{"formula": "Ga5AlP2Sb4", "sg": "No. 156", "xc": "r2SCAN50", "computed direct band gap [eV]": 2.334}